Computed values

Crystal, Space group, Case, Method, Remark, Result
amorphous phase of In-Ga-Zn-O with 5:1:6 cation stoichiometry, -, "O atom (of a hydroxyl; neighbours In at 2.24 Å (which has 6 O), In at 2.25 Å (5 O), Zn at 2.27 Å (5 O); H at 0.970 Å; 0.97 Å from the defect) at interstitial H (charge +1; as a hydroxyl; nearest metals In at 2.6 Å, In at 2.6 Å, Zn at 2.7 Å, Zn at 2.7 Å and In at 3.0 Å), spectral broadening 1 eV, measured ZnO peak used as the energy calibration standard", r2SCAN with a full core hole, not checked against measurements; a learned potential made the glass, "σ_peak (O K-edge absorption, 1st of 3 peaks) 1.46 Mb; O K-edge absorption cross section at the 2nd of 3 peaks 1.03 Mb; oxygen K-edge X-ray absorption cross section at peak 3 of 3 0.56 Mb"
OH-terminated anatase TiO2(001) (4.7 terminal OH nm⁻²), -, "Si atom (bonded to 2 H and 2 Cl, and to O of the surface) of intact adsorbed SiH2Cl2, adsorbed at a surface density of 0.78 × 10¹⁴ per cm²", r2SCAN+rVV10, "the real surface's full reconstruction is left out; partly dissociated, with a bond stretched by over 18%", min. Si-H bond distance 1.47 Å; longest Si–H bond length 1.54 Å; min. Si-Cl bond distance 2.07 Å; longest Si–Cl bond length 2.51 Å; distance from adsorbate Si to the bonded surface O atom 1.65 Å; height above the topmost non-hydrogen atom of the adsorbate-free surface 0.7 Å
PF* → F* + P* on Si-terminated Mo5Si3(110), -, -, harmonic transition-state theory on optB88-vdW//rev-vdW-DF2, the same calculation in rev-vdW-DF2 missed its lab check on barriers, "log10(kf/s⁻¹) at 200 °C 10.4; log10(kf/s⁻¹) at 300 °C 10.8; log10(kf/s⁻¹) at 400 °C 11.0; log10 kb (s⁻¹ per site, unit coverages) at 300 °C 1.7"
4H-silicon carbide, -, "C_Si-Mg_Si associate, 4H polytype, charge state -1, S = 1/2, both on quasi-cubic Si sites, approximately C1 symmetry", HSE06 hybrid DFT, -, net spin magnetization summed over all C sites 0.91 electrons; net spin magnetization summed over all Mg sites 0.06 electrons; net spin magnetization summed over all Si sites 0.04 electrons
amorphous In-Ga-Zn oxide (In:Ga:Zn = 2:3:1), -, "Ga atom (bonded to 4 O at 1.83 to 1.86 Å), defect-free, quenched sample 8", LAK on r2SCAN geometries, such values missed their lab check; a learned potential made the glass, gallium-71 quadrupolar coupling C_Q 10.2 MHz
Al at the Σ3 (111)[1-10] symmetric tilt grain boundary in bcc W, -, one solute atom per 0.70 nm², RPBE, only its sign in r2SCAN was checked against measurements, "Rice-Wang change in work of separation per solute atom, solute left in its as-cleaved position (negative if embrittling) -0.94 eV"
SiCl3 adsorbate on the silicon-terminated (10-12) face of TaSi2 already covered by 7.9 additional silicon atoms per square nanometer, -, periodic surface cell of 1.53 square nanometres, rev-vdW-DF2, -, net adsorbate charge (Bader partitioning of the electron density) -0.17 e; adsorption-induced work function change 0.20 eV; highest harmonic wavenumber of the adsorbate 543 cm⁻¹
(101) surface of α-cristobalite SiO2 with 4.9 Q³ silanols per nm², -, "reaction O-AlMe(OiPr)* + OH → O-Al(OiPr)(CH2)* + H2O (hydrogen abstraction by a radical; following O-H* + AlMe2(OiPr) → O-AlMe(OiPr)* + CH4; the grafted Al is bonded to one O and one OH of the surface), computational cell spanning 1.63 nm^2", rev-vdW-DF2//r2SCAN+rVV10, not checked against measurements, E_rxn (non-interacting reactants to non-interacting products) -0.84 eV; relative energy of the adsorbed product state before desorption (separated reactants = 0) -1.74 eV; desorption energy E_des of the gaseous product 0.90 eV
reactant complex of the gas-phase protolysis Ru(acac)2(CO)2 + H2O2 → Ru(acac)(OOH)(CO)2 + Hacac, -, "singlet; Hacac: acetylacetone (enol), acac: acetylacetonate", ωB97M-V//ωB97X-D3(BJ), not checked against measurements, enthalpy change from the free reactants at 298 K -44.5 kJ mol⁻¹
bare (001) surface of monoclinic ZrO2, -, "etch step CCl4(g) → CCl3 (near the surface, with no covalent bond to it) + Cl (on 2 Zr), where the CCl3 is held as a cation (CCl4 breaking its C-Cl bond), in-plane supercell area: 1.07 nm2", rev-vdW-DF2//r2SCAN+rVV10, "not checked against measurements; the saddle may be that of another motion; the surface is metastable, as it has a lower form", activation energy from the adsorbed state 0.62 eV; transition state energy with respect to the separated reactants 0.14 eV; barrier height for the reverse reaction 0.08 eV; overall activation barrier (maximum energy increase from any state to a subsequent one) 0.62 eV
H-covered Si(110) with one adatom bound to each topmost Si, -, "etch step (*Si)(*SiH)SiF2 + HF(g) + H2O(g) → (*SiH)SiF3 + *SiH + H2O(g) (HF breaking the Si-Si back bond, with H2O as the proton's relay; once the site has reacted with 1 HF), lateral cell size: 1.25 nm²", RPBE//r2SCAN+rVV10, r2SCAN+rVV10 missed its lab check on barriers, activation energy from the adsorbed state 1.09 eV; TS energy relative to isolated reactants 0.70 eV
monoclinic hafnia, -, "F_O-Lu_Hf associate, charge -1, spin 1/2, on the O site with 3 Hf at a mean 2.08 Å, about C1 symmetry, nucleus: Hf with 6 O at 2.07 to 2.28 Å and 1 F at 2.16 Å, with the most spin", PBEsol on HSE06 geometries, "hardly checked against measurements for such a metal; the orbital term is left out, and may be large; the isotropic part lacks core polarization", ¹⁷⁷Hf Fermi contact hyperfine interaction 5.82 MHz; axial part (A∥ − A_iso)/2 of the ¹⁷⁷Hf hyperfine tensor 6.49 MHz
"aqueous conversion of [Hf(C6H6NO6)(OH)(H2O)3] (dodecahedral, singlet, ligand bound by 1 amine N and 3 carboxyl O) to [Hf(C6H6NO6)(OH)(H2O)2] (capped octahedral, singlet, ligand bound by 1 amine N and 3 carboxyl O)", -, "balanced by liquid water; ligand, in any protonation state: nitrilotriacetate", ωB97M-V/SMD//B3LYP-D4 with no outer waters, not checked against measurements, standard-state Gibbs free energy change (25 °C) -2.3 kJ mol⁻¹
distorted cubic TaN(100) without adsorbates, -, "N atom (bonded to C and N, and to Ta of the surface) of intact adsorbed benzotriazole, adsorbed at a surface density of 0.65 × 10¹⁴ per cm²", r2SCAN on r2SCAN+rVV10 geometries, "the thin slab distorts; the surface is metastable, as it has a lower form", Bader charge on N in the ground state -0.91 e; q_Bader(N) with the core hole (hole charge included) -0.91 e; increase in the adsorbate's Bader electron population with the core hole (an overestimate of the charge transfer) 0.62
amorphous Ga-Zn oxide (Ga:Zn = 1:1), -, "O atom (bonded to 1 Ga and 2 Zn; 3.26 Å from the defect) at an O vacancy with one H 3.9 Å away (charge -1; as H on metal; the missing O was bonded to 3 Ga; the metals nearest to the vacant site are Ga at 1.3 Å, Ga at 1.5 Å, Zn at 1.8 Å, Zn at 3.2 Å and Zn at 3.3 Å)", r2SCAN meta-GGA, "not checked against measurements; a learned potential made the glass; metals trap two of the electrons; without the cell's charged background, about 0.2 eV higher per unit of positive charge; with the core hole its sign may differ", initial-state O 1s core-level binding energy shift relative to the O average in the defect-free film -0.43 eV; initial-state ΔBE(O 1s) vs. the same atom without the defect -0.11 eV
the reaction CHCHCC(O)CH2CH2CC* → CCHCC(O)CH2CH2CC* + H* on Ir(100), -, -, harmonic transition-state theory on optB88-vdW//rev-vdW-DF2, the same calculation in rev-vdW-DF2 missed its lab check on barriers, "log10(kf/s⁻¹) at 200 °C 1.6; log10(kf/s⁻¹) at 300 °C 3.7; log10(kf/s⁻¹) at 400 °C 5.2; log10 kb (s⁻¹ per site, unit coverages) at 300 °C 5.9"
the reactant complex of the gas-phase oxidative addition CuCp + SiH2Cl2 → Cu(SiH2Cl)CpCl, -, singlet, ωB97X-D3(BJ), -, Si-Cl internuclear distance for the bond broken in going from reactants to products 2.03 Å; MBO(Si–Cl) for the bond broken during the reaction 1.19; Cu-Si bond distance (bond that forms during the reaction) 2.30 Å; Mayer bond order of the new Cu–Si bond made by the reaction 0.58; Cu-Cl bond distance (bond that forms during the reaction) 3.36 Å; Mayer bond order of the new Cu–Cl bond made by the reaction 0.02
wurtzite zinc(II) oxide, "P6_3mc, hexagonal", "Mn_Zn, neutral defect with 5 unpaired electrons, concentration 1 × 10²⁰ cm⁻³, T = 300 K, RTA", r2SCAN + T-matrix and Boltzmann transport, this method missed its lab check; leaves out scattering by the defect's spin or reorientation, frequency at which the cumulative κL reaches 50% of its total 2.2 THz; phonon mean free path (MFP) at which cumulative κ reaches 50% of the total 110 nm
am-Ga2O3, -, "O atom (bonded to 3 Ga; 3.83 Å from the defect) at interstitial H (charge -1; as a hydroxyl; nearest metals Ga at 2.4 Å, Ga at 2.4 Å, Ga at 2.5 Å, Ga at 3.0 Å and Ga at 3.2 Å)", HSE06 on r2SCAN geometries, such values missed their lab check; a learned potential made the glass; metals trap two of the electrons, ¹⁷O quadrupole coupling C_Q (eQV_zz/h) 6.51 MHz
reaction Si3H8* → SiH3SiH2SiH2* + H* on Si-terminated IrSi(011) (axes b < a < c) precovered with 4.4 PF3 per nm², -, periodic surface cell of 1.57 square nanometres, r2SCAN+rVV10//rev-vdW-DF2, not checked against measurements, reaction energy for separately adsorbed reactants and products -1.19 eV
"heavily silicon-doped BP (F-43m, 2.7×10²¹ dopant atoms/cm³ on 6.25% of the phosphorus sites)", -, "neutral dopants in a periodic supercell, undoped r2SCAN lattice parameters, without SOC", HSE06 on r2SCAN geometries, not checked against measurements, "EV(doped) − EV(undoped) with the host cores aligned 0.367 eV; spectral weight retained by the valence band edge 93 %; Si contribution to the valence band maximum 5.5 %; ΔE_CBM (doped minus undoped, host cores aligned) 0.137 eV; band-unfolding weight of the CBM state 99 %; proportion of the CBM wavefunction residing on Si 2.3 %"
α-Al2O3, R-3c, "Mg on Al's site next to Zn on Al's site, in its lowest form at each charge", DD-r2SCAN, its two charges lie on unlike sites or axes; not checked against measurements, transition level ε(0/-) measured from the VBM 1.83 eV; linear pressure coefficient of ε(0/-1) − E_VBM -4 meV/GPa; pressure coefficient of the energy separation from the (0/-1) level up to the CBM 55 meV/GPa
a-InGaZnO4 (6.9 OH/nm²), -, "C atom (in C4H12HfN2; bonded to 3 H and N; one of 4 alike) of the adsorbed product of the step O-H* + O-Hf(NMe2)3* → (O)2Hf(NMe2)2* + HNMe2 (earlier: Hf(NMe2)4 binds at O-H and loses NMe2 as HNMe2), adsorbed at a surface density of 0.86 × 10¹⁴ per cm²", HSE06 ΔSCF on r2SCAN+rVV10 geometries, "not checked against measurements; one small patch, and a learned potential made the glass; the surface is metastable, as it has a lower form; the product may have lower forms", "core-level shift of C 1s, referenced to C bonded to 3 H and N in isolated Hf(NMe2)4, mean of 8 such atoms -0.83 eV"
wurtzite AlN, P63mc, "Pd on Al's site, charge -1, spin 1, about Cs symmetry, nucleus: N with 3 Al at 1.84 to 1.85 Å and 1 Pd at 2.13 Å, 2.13 Å from the atom with the most spin, mean of 2 alike", r2SCAN on HSE06 geometries, in a test radical the isotropic part was over 25% off the all-electron value, isotropic part of the nitrogen-14 hyperfine tensor 13.7 MHz; ¹⁴N anisotropic hyperfine constant b (A∥ = a + 2b) 5.14 MHz
TaAl3, I4/mmm, "D022 structure, under a constant hydrostatic pressure of 4 GPa, in tension along [001], other stresses relaxed, stress and strain counted from the hydrostatic state", RPBE, -, true stress σ at a tensile strain of 1% 2.68 GPa; true stress σ at a tensile strain of 2.5% 6.51 GPa; true stress σ at a tensile strain of 5% 12.4 GPa; true stress σ at a tensile strain of 7.5% 17.5 GPa; true stress σ at a tensile strain of 10% 21.8 GPa; true stress σ at a tensile strain of 12.5% 25.3 GPa
reaction of [MoO(OH)3(H2O)] with C2H2O4 in water to give [MoO(C2O4)(OH)(H2O)2] and H2O, -, "ligand, in any protonation state: oxalate", PBE0-D3(BJ)/SMD//B3LYP-D4 with no outer waters, "not checked against measurements, and ωB97M-V/SMD's mean absolute error on binding constants is 9.3 log units", base-10 logarithm of the equilibrium constant at 25 °C 7.6
"reaction SiH(SiH3)2-SiH3 + OH⁻ (Si-Si cleavage, aqueous, Si cluster model)", -, "associative pathway, 4 additional explicit waters, etchant concentration 1 mol/L", ωB97M-V/C-PCM//B3LYP-D4, this method missed its lab check; the change with temperature is unreliable, log10 of the pseudo-first-order Eyring rate constant per bond in s⁻¹ at 80 °C and 1 mol/L etchant 3.4
otherwise clean GaSb(110), -, "reaction PH2* + H* → PH* + H2(g) (elimination from an adsorbed fragment; the group's H leaves with the other site's H) at two bonded surface atoms (Ga-PH2 and Sb-H), 1.58 nm² cell", r2SCAN+rVV10, not checked against measurements; a higher saddle may lie on the way, Ea 1.35 eV; reverse activation barrier measured from the adsorbed final state 0.95 eV
clean Ru(0001), -, "C atom (bonded to H, 2 C and Ru; one of 3 alike) of intact adsorbed (2,4-dimethylpentadienyl)(ethylcyclopentadienyl)ruthenium, adsorbed at a surface density of 0.99 × 10¹⁴ per cm²", RPBE ΔSCF on r2SCAN+rVV10 geometries, "not checked against measurements; partly dissociated, with a bond stretched by over 18%", "core-level C 1s binding-energy shift (relative to C bonded to H, 2 C and Ru in gaseous Ru(EtCp)(dmpd), a mean over 3 such atoms, after adding the adsorbate-free surface's work function) -0.36 eV"
wurtzite GaN, P63mc, "Mn on Ga's site next to a vacancy of N, charge +3, spin 2, about Cs symmetry, nucleus: Ga with 4 N at 1.92 to 1.95 Å, 3.26 Å from the atom with the most spin, mean of 2 alike", PBEsol on HSE06 geometries, the isotropic part lacks core polarization, A_iso(⁶⁹Ga) 22.0 MHz; ⁶⁹Ga anisotropic hyperfine parameter b (A∥ = a + 2b) 1.60 MHz
initially bare Cu2O(111) surface at HBr coverage of 2.4 nm⁻², -, "reaction HBr(g) → HBr(surface, split or whole), in-plane supercell area: 1.24 nm2", rev-vdW-DF2//r2SCAN+rVV10, "not checked against measurements; a rebuilt layer, which a real surface needn't reach", "avg. reaction energy, zero to current coverage -2.10 eV; average ΔE of reaction over the coverage range from 0.8 per nm² to the present coverage -1.96 eV"
Si dangling bond (backed by three O) with added F near the interface of nitrided SiO2 on Si0.75Ge0.25(110) strained to Si, -, "depth in a-SiO2 = 6.1 Å, relative to interface 1", HISS, "one site in one model; the site was built around H, so may be tight; a lower structure may be missing; not checked against measurements", "Eb(F) at constant q = 0 (vs. free F atom, Eb > 0 means bound) 7.08 eV; F binding energy Eb (free-atom reference, EF at the Si0.75Ge0.25 VBM, positive = bound) 6.78 eV; BE w.r.t. free F atom (positive = bound, midgap EF in Si0.75Ge0.25) 7.08 eV; energy released on binding a free F atom with the Fermi level at the bottom of the Si0.75Ge0.25 conduction band 7.08 eV"